Compound	Symmetry	Method	Density of electronic states g(E) within roughly 0.4 eV on either side of the Fermi level [states/eV per atom]
ordered Mg0.5Zn0.5Hf0.5Zr0.5	P4mm	DFT-r2SCAN	0.674